When the (010) surface of CoNiSi2 (Pmc21) (17.2 Å film) is calculated with DFT-r2SCAN, the electronic DOS in a window of about ±0.2 eV centered on the Fermi energy is 0.371 states/eV per atom. We ran DFT-r2SCAN on RuNiSi2 (P4/mmm) and found that its electronic DOS in a window of about ±0.2 eV centered on the Fermi energy is 0.294 states/eV per atom and its average v<sub>F</sub> is 5.190 10⁵ m/s. We ran DFT-PBEsol on a (001) film of titanium disilicide (t ≈ 8 Å, outermost Ti atoms replaced with Hf) and found that its electronic DOS in a window of about ±0.2 eV centered on the Fermi energy is 0.535 states/eV per atom. When the dibarium nitride(11-20) surface (R-3m, No. 166) (slab thickness = 6.0 Å) is calculated with DFT-PBE, the electronic DOS in a window of about ±0.2 eV centered on the Fermi energy is 0.588 states/eV per atom. When the α-titanium(0001) surface (P6<sub>3</sub>/mmc, No. 194) (slab thickness = 13.8 Å) is calculated with DFT-PBEsol, the electronic DOS in a window of about ±0.2 eV centered on the Fermi energy is 1.456 states/eV per atom. When the (0001) surface of hcp Pb (P63/mmc) (8.8 Å film) is calculated with DFT-PBEsol, the electronic DOS in a window of about ±0.2 eV centered on the Fermi energy is 0.938 states/eV per atom. When Au6 Cu1 (R-3m, No. 166) is calculated with DFT-PBE, the electronic DOS in a window of about ±0.2 eV centered on the Fermi energy is 0.301 states/eV per atom. When a sheet of 1T-titanium(IV) selenide (1 ML) is calculated with DFT-r2SCAN, the electronic DOS in a window of about ±0.2 eV centered on the Fermi energy is 0.272 states/eV per atom. We ran RPBE on HfWFe2 (P4/mmm) and found that its electronic DOS in a window of about ±0.2 eV centered on the Fermi energy is 0.767 states/eV per atom, its average v<sub>F</sub> is 3.237 10⁵ m/s, its spin polarisation in the vicinity of the Fermi level is 61.75 % and its maximum local spin moment is 1.151 μB. We ran PBE+D3(BJ) on the (0001) surface of hcp Cu (P63/mmc) (14.9 Å film) and found that its electronic DOS in a window of about ±0.2 eV centered on the Fermi energy is 0.338 states/eV per atom. When a (11-20) film of Au1 Pd1 (≈7-Å-thick layer, film plane {110} in the underlying cubic frame, outermost Pd exchanged for Ag) is calculated with DFT-PBEsol, the electronic DOS in a window of about ±0.2 eV centered on the Fermi energy is 0.397 states/eV per atom. When the B27 titanium monosilicide(001) surface (slab thickness = 7.4 Å) is calculated with DFT (LDA), the electronic DOS in a window of about ±0.2 eV centered on the Fermi energy is 1.026 states/eV per atom. We ran DFT (LDA) on the Mo2 W1(0001) surface (P-3m1, No. 164) (slab thickness = 5.4 Å) and found that its electronic DOS in a window of about ±0.2 eV centered on the Fermi energy is 1.152 states/eV per atom. When a (110) film of Ru1 Sc1 (~9 Å thick) is calculated with DFT-PBE, the electronic DOS in a window of about ±0.2 eV centered on the Fermi energy is 0.932 states/eV per atom. When the beta-diplatinum silicide(10-10) surface (slab thickness = 5.6 Å) is calculated with DFT-r2SCAN, the electronic DOS in a window of about ±0.2 eV centered on the Fermi energy is 0.372 states/eV per atom. We ran DFT-PBEsol on Mo2 Nb2 W1 (C2/m, No. 12) and found that its electronic DOS in a window of about ±0.2 eV centered on the Fermi energy is 0.527 states/eV per atom.